DFT results

We ran PET-OMat-S (machine-learned potential) on Cr8Rh (space group I4/mmm) and found that its arithmetic mean of the Voigt and Reuss shear moduli is 85.54 GPa, its modulus of elasticity (Hill average) is 225.8 GPa, its elastic stiffness coefficient c11 is 334.8 GPa, its elastic stiffness coefficient c12 is 155.6 GPa, its elastic stiffness coefficient c13 is 132.4 GPa and its elastic stiffness coefficient c33 is 370.3 GPa.
When Mg2TeCl2 (space group C2/m) is calculated with rev-vdW-DF2, the arithmetic mean of the Voigt and Reuss shear moduli is 15.89 GPa, the modulus of elasticity (Hill average) is 39.92 GPa, the Poisson's ratio (Voigt–Reuss–Hill average) is 0.256, the polycrystalline longitudinal sound velocity is 3.786 km/s, the transverse acoustic velocity vT in polycrystalline form is 2.169 km/s and the elastic-constant Debye temperature TD is 247.7 K.
When Mn6CoNiP8 (space group Cm) is calculated with MACE-MPA-0 (machine-learned potential), the arithmetic mean of the Voigt and Reuss shear moduli is 127.5 GPa, the modulus of elasticity (Hill average) is 312.8 GPa, the max. Γ phonon freq. (computed cell) is 345.8 cm-1, the alloy formation enthalpy from the Pm parent compounds Mn3NiP4 and Mn3CoP4 is 0.729 meV atom⁻¹, the Poisson's ratio (Voigt–Reuss–Hill average) is 0.227 and the polycrystalline longitudinal sound velocity is 7.542 km/s.
We ran HSE06 on YbHCl (space group No. 129) and found that its arithmetic mean of the Voigt and Reuss shear moduli is 26.36 GPa, its modulus of elasticity (Hill average) is 65.38 GPa, its elastic stiffness coefficient c11 is 93.03 GPa, its elastic stiffness coefficient c12 is 23.52 GPa, its elastic stiffness coefficient c13 is 32.64 GPa and its elastic stiffness coefficient c33 is 40.89 GPa.
We ran HISS+SOC on In6Al2PtO8 (space group Fm-3m) and found that its arithmetic mean of the Voigt and Reuss shear moduli is 70.22 GPa, its modulus of elasticity (Hill average) is 184.0 GPa, its elastic stiffness coefficient c11 is 294.8 GPa, its elastic stiffness coefficient c12 is 94.62 GPa, its elastic stiffness coefficient c44 is 55.22 GPa and its max. Γ phonon freq. (computed cell) is 663.7 cm-1.
We ran PBEsol on BiCsSTe (space group No. 160) and found that its arithmetic mean of the Voigt and Reuss shear moduli is 17.32 GPa, its modulus of elasticity (Hill average) is 44.15 GPa, its elastic stiffness coefficient c11 is 56.09 GPa, its elastic stiffness coefficient c12 is 17.24 GPa and its elastic stiffness coefficient c13 is 22.43 GPa.
We ran PET-OMat-S (machine-learned potential) on Pt7Sn3 (space group C2/m) and found that its arithmetic mean of the Voigt and Reuss shear moduli is 42.79 GPa, its modulus of elasticity (Hill average) is 117.8 GPa, its Poisson's ratio (Voigt–Reuss–Hill average) is 0.376, its polycrystalline longitudinal sound velocity is 3.616 km/s, its transverse acoustic velocity vT in polycrystalline form is 1.611 km/s and its elastic-constant Debye temperature TD is 209.1 K.
We ran SevenNet-0 (machine-learned potential) on TaMg2N3 (space group No. 15) and found that its arithmetic mean of the Voigt and Reuss shear moduli is 65.44 GPa, its modulus of elasticity (Hill average) is 170.2 GPa, its Poisson's ratio (Voigt–Reuss–Hill average) is 0.301, its polycrystalline longitudinal sound velocity is 6.194 km/s, its transverse acoustic velocity vT in polycrystalline form is 3.307 km/s and its elastic-constant Debye temperature TD is 473.1 K.
When Ni5PtFe2 (space group No. 65) is calculated with SevenNet-l3i5 (machine-learned potential), the arithmetic mean of the Voigt and Reuss shear moduli is 68.54 GPa, the modulus of elasticity (Hill average) is 183.1 GPa and the Poisson's ratio (Voigt–Reuss–Hill average) is 0.336.
When Hf9Mg2CaN3 (space group No. 164) is calculated with SevenNet-0 (machine-learned potential), the arithmetic mean of the Voigt and Reuss shear moduli is 64.01 GPa, the modulus of elasticity (Hill average) is 168.3 GPa, the max. Γ phonon freq. (computed cell) is 537.3 cm-1, the alloy formation enthalpy from the Pm-3m parent compounds MgHf3N and CaHf3N is 9.193 meV atom⁻¹, the Poisson's ratio (Voigt–Reuss–Hill average) is 0.314 and the polycrystalline longitudinal sound velocity is 4.812 km/s.
We ran PBEsol on TaCu2LiSe4 (space group No. 111) and found that its arithmetic mean of the Voigt and Reuss shear moduli is 12.59 GPa, its modulus of elasticity (Hill average) is 31.93 GPa, its elastic stiffness coefficient c11 is 72.43 GPa, its elastic stiffness coefficient c12 is 13.36 GPa, its elastic stiffness coefficient c13 is 4.68 GPa and its elastic stiffness coefficient c33 is 33.39 GPa.
We ran PET-OMAD-S (machine-learned potential) on Al2B2N3As (space group Cm) (remark: doubtful: the cell is unstable against strain in DFT) and found that its arithmetic mean of the Voigt and Reuss shear moduli is 47.04 GPa, its modulus of elasticity (Hill average) is 123.9 GPa, its Poisson's ratio (Voigt–Reuss–Hill average) is 0.317, its polycrystalline longitudinal sound velocity is 7.293 km/s, its transverse acoustic velocity vT in polycrystalline form is 3.773 km/s and its elastic-constant Debye temperature TD is 547.8 K.
When Be3Mn4Si3O12Se (space group P-43n) is calculated with PET-OMat-S (machine-learned potential) (remark: not the ground state), the arithmetic mean of the Voigt and Reuss shear moduli is 40.92 GPa, the modulus of elasticity (Hill average) is 109.4 GPa, the elastic stiffness coefficient c11 is 154.3 GPa, the elastic stiffness coefficient c12 is 89.96 GPa, the elastic stiffness coefficient c44 is 48.04 GPa and the Poisson's ratio (Voigt–Reuss–Hill average) is 0.336.
When Rh5CoAl4 (space group P4/mmm) is calculated with PET-OMat-S (machine-learned potential), the arithmetic mean of the Voigt and Reuss shear moduli is 94.66 GPa, the modulus of elasticity (Hill average) is 244.4 GPa, the elastic stiffness coefficient c11 is 296.7 GPa, the elastic stiffness coefficient c12 is 133.1 GPa, the elastic stiffness coefficient c13 is 154.3 GPa and the elastic stiffness coefficient c33 is 278.8 GPa.
When Co2C (space group Pnnm) is calculated with r2SCAN (remark: doubtful: the cells may be in different spin or electronic states, so their differences needn't come from the stated change), the arithmetic mean of the Voigt and Reuss shear moduli is 117.8 GPa and the modulus of elasticity (Hill average) is 309.9 GPa.
We ran PET-OMat-S (machine-learned potential) on Al2AuSc3 (space group No. 123) and found that its arithmetic mean of the Voigt and Reuss shear moduli is 32.00 GPa, its modulus of elasticity (Hill average) is 84.85 GPa, its elastic stiffness coefficient c11 is 97.21 GPa, its elastic stiffness coefficient c12 is 78.33 GPa, its elastic stiffness coefficient c13 is 75.13 GPa and its elastic stiffness coefficient c33 is 84.80 GPa.
We ran PBEsol on SrCsCl3 (space group No. 127) and found that its arithmetic mean of the Voigt and Reuss shear moduli is 9.64 GPa, its modulus of elasticity (Hill average) is 25.36 GPa, its elastic stiffness coefficient c11 is 29.21 GPa, its elastic stiffness coefficient c12 is 18.54 GPa, its elastic stiffness coefficient c13 is 14.53 GPa and its elastic stiffness coefficient c33 is 58.26 GPa.
When AlGa2AgLa (space group No. 119) is calculated with SevenNet-0 (machine-learned potential), the arithmetic mean of the Voigt and Reuss shear moduli is 16.19 GPa, the modulus of elasticity (Hill average) is 45.16 GPa, the elastic stiffness coefficient c11 is 93.56 GPa, the elastic stiffness coefficient c12 is 50.80 GPa, the elastic stiffness coefficient c13 is 64.76 GPa and the elastic stiffness coefficient c33 is 101.7 GPa.
We ran PET-MAD-S 1.6 (machine-learned potential) on ordered CdS0.6Te0.4 (space group No. 160) and found that its arithmetic mean of the Voigt and Reuss shear moduli is 15.52 GPa, its modulus of elasticity (Hill average) is 42.09 GPa, its elastic stiffness coefficient c11 is 73.94 GPa, its elastic stiffness coefficient c12 is 37.57 GPa, its elastic stiffness coefficient c13 is 33.51 GPa and its elastic stiffness coefficient c33 is 80.26 GPa.
When Fe2As2TeSe (space group P-1) is calculated with PET-OMat-S (machine-learned potential), the arithmetic mean of the Voigt and Reuss shear moduli is 82.95 GPa, the modulus of elasticity (Hill average) is 204.9 GPa, the max. Γ phonon freq. (computed cell) is 343.9 cm-1, the alloy formation enthalpy from the P21/c parent compounds FeAsTe and FeAsSe is 15.43 meV atom⁻¹, the Poisson's ratio (Voigt–Reuss–Hill average) is 0.235 and the polycrystalline longitudinal sound velocity is 5.627 km/s.
We ran MACE-MPA-0 (machine-learned potential) on La4Pd3Rh (space group Cm) and found that its arithmetic mean of the Voigt and Reuss shear moduli is 17.37 GPa, its modulus of elasticity (Hill average) is 47.74 GPa, its max. Γ phonon freq. (computed cell) is 116.4 cm-1, its alloy formation enthalpy from the Cmcm parent compounds LaRh and LaPd is -10.12 meV atom⁻¹, its Poisson's ratio (Voigt–Reuss–Hill average) is 0.374 and its polycrystalline longitudinal sound velocity is 3.290 km/s.
When ordered LaCuAs0.5P0.5 (space group No. 12) is calculated with PET-OMat-S (machine-learned potential), the arithmetic mean of the Voigt and Reuss shear moduli is 61.14 GPa, the modulus of elasticity (Hill average) is 149.6 GPa, the max. Γ phonon freq. (computed cell) is 319.0 cm-1, the alloy formation enthalpy from the P63/mmc parent compounds LaCuP and LaCuAs is 1.377 meV atom⁻¹, the Poisson's ratio (Voigt–Reuss–Hill average) is 0.223 and the polycrystalline longitudinal sound velocity is 5.029 km/s.
When CuAg3Co2 (space group No. 156) is calculated with EAM (force field), the arithmetic mean of the Voigt and Reuss shear moduli is 41.22 GPa, the modulus of elasticity (Hill average) is 111.9 GPa, the elastic stiffness coefficient c11 is 195.9 GPa, the elastic stiffness coefficient c12 is 115.6 GPa, the elastic stiffness coefficient c13 is 87.53 GPa and the elastic stiffness coefficient c33 is 200.6 GPa.
When ordered Zn0.375Cd0.625Se0.125Te0.875 (space group No. 25) is calculated with SevenNet-0 (machine-learned potential), the arithmetic mean of the Voigt and Reuss shear moduli is 11.06 GPa, the modulus of elasticity (Hill average) is 30.15 GPa, the max. Γ phonon freq. (computed cell) is 169.1 cm-1, the alloy formation enthalpy from the Pmm2 parent compounds Zn8SeTe7 and Cd8SeTe7 is 7.057 meV atom⁻¹, the Poisson's ratio (Voigt–Reuss–Hill average) is 0.363 and the polycrystalline longitudinal sound velocity is 3.067 km/s.
When CsCaMnCl6 (space group C2) is calculated with PET-OMat-S (machine-learned potential), the arithmetic mean of the Voigt and Reuss shear moduli is 4.83 GPa, the modulus of elasticity (Hill average) is 12.83 GPa, the Poisson's ratio (Voigt–Reuss–Hill average) is 0.328, the polycrystalline longitudinal sound velocity is 2.827 km/s, the transverse acoustic velocity vT in polycrystalline form is 1.430 km/s and the elastic-constant Debye temperature TD is 146.7 K.
When AuRbSeS2 (space group No. 15) is calculated with PET-MAD-S 1.6+D3(BJ) (machine-learned potential), the arithmetic mean of the Voigt and Reuss shear moduli is 7.63 GPa, the modulus of elasticity (Hill average) is 19.98 GPa, the Poisson's ratio (Voigt–Reuss–Hill average) is 0.310, the polycrystalline longitudinal sound velocity is 2.322 km/s, the transverse acoustic velocity vT in polycrystalline form is 1.219 km/s and the elastic-constant Debye temperature TD is 134.4 K.
We ran MACE-MPA-0 (machine-learned potential) on LaNiGeN (space group P4/nmm) and found that its arithmetic mean of the Voigt and Reuss shear moduli is 43.36 GPa, its modulus of elasticity (Hill average) is 112.7 GPa, its elastic stiffness coefficient c11 is 143.4 GPa, its elastic stiffness coefficient c12 is 50.53 GPa, its elastic stiffness coefficient c13 is 79.27 GPa and its elastic stiffness coefficient c33 is 143.2 GPa.
When GaRh2V (space group No. 123) is calculated with PET-OMat-S (machine-learned potential), the arithmetic mean of the Voigt and Reuss shear moduli is 88.74 GPa, the modulus of elasticity (Hill average) is 231.4 GPa, the elastic stiffness coefficient c11 is 333.9 GPa, the elastic stiffness coefficient c12 is 98.33 GPa, the elastic stiffness coefficient c13 is 159.1 GPa and the elastic stiffness coefficient c33 is 269.6 GPa.
We ran PET-OMAD-S (machine-learned potential) on Sc2CuGa3 (space group P3m1) and found that its arithmetic mean of the Voigt and Reuss shear moduli is 62.83 GPa, its modulus of elasticity (Hill average) is 152.4 GPa, its elastic stiffness coefficient c11 is 180.2 GPa, its elastic stiffness coefficient c12 is 67.86 GPa, its elastic stiffness coefficient c13 is 41.20 GPa and its elastic stiffness coefficient c33 is 144.3 GPa.
When ZnBeMgTe3 (space group No. 156) is calculated with MACE-MPA-0 (machine-learned potential), the arithmetic mean of the Voigt and Reuss shear moduli is 19.68 GPa, the modulus of elasticity (Hill average) is 52.29 GPa, the elastic stiffness coefficient c11 is 79.87 GPa, the elastic stiffness coefficient c12 is 34.64 GPa, the elastic stiffness coefficient c13 is 31.84 GPa and the elastic stiffness coefficient c33 is 102.7 GPa.
When La2SiBr2 (space group No. 12) is calculated with MACE-MPA-0+D3(BJ) (machine-learned potential), the arithmetic mean of the Voigt and Reuss shear moduli is 10.32 GPa, the modulus of elasticity (Hill average) is 26.97 GPa and the Poisson's ratio (Voigt–Reuss–Hill average) is 0.307.
When VTaCu6Te8 (space group No. 115) is calculated with MACE-MPA-0 (machine-learned potential), the arithmetic mean of the Voigt and Reuss shear moduli is 20.37 GPa, the modulus of elasticity (Hill average) is 49.43 GPa, the elastic stiffness coefficient c11 is 56.62 GPa, the elastic stiffness coefficient c12 is 13.13 GPa, the elastic stiffness coefficient c13 is 16.30 GPa and the elastic stiffness coefficient c33 is 53.63 GPa.